When GaSc (Pnma, #62) is calculated with r²SCAN+SOC, the ΔH_f is -0.70 eV/atom. When NaFeO3 (R-3) is calculated with DFT (r2SCAN) (remark: doubtful), the electron effective mass is 6.26 m_0.